Formula & Symmetry & System & Method & Remark & net magnetization [Bohr magnetons per atom] \\
\hline
Au4 Ba1 Sr1 & - & slab cut parallel to the (100) plane, ~7 Å thick ({11-20} of the parent hexagonal lattice), outermost Au replaced by Ni & GGA-PBEsol & - & 0.15 \\
Co2 Ni3 Pt1 (010) surface & Amm2 & 3.9-Å-thick slab & HSE & doubtful: the run may have ended in a false, metastable or unconverged electronic or spin state & 1.22 \\
Al1 Co3 Sc2 & - & slab cut parallel to the (10-10) plane, around 9 Å in thickness, indices relative to the ordered structure's axes, outermost Co exchanged for Ir & HSE12s & - & 0.62 \\
Co3 Fe5 Ni1 Pd1 (110) surface & P4mm & 5.7-Å-thick slab & r²SCAN & - & 2.18 \\
Bi1 Mn1 O4 & I4_1/amd & - & HISS & - & 0.33 \\
Co4 Hf1 Ir4 Sc4 Zr3 & P-43m & - & r²SCAN & - & 0.26 \\
K2AgVSe4 & Fddd & (100) surface, 5.9 Å film & HSE & - & 0.12 \\
Cr1 Rh1 Ti2 (110) surface & P4/mmm & 6.4-Å-thick slab & r²SCAN+rVV10 & - & 0.55 \\
Co3 Fe3 Ni1 & I4mm & - & r²SCAN+rVV10 & - & 2.06 \\
Co1 Cu2 Ni1 (11-20) surface & R-3m & 3.7-Å-thick slab & r²SCAN+SOC & - & 0.62 \\
Al5 Co1 Cu3 Ni1 (110) surface & P4mm & 6.2-Å-thick slab & PBEsol+SOC & - & 0.04 \\
In1 O3 V1 & R3c & - & AM05 & - & 0.40 \\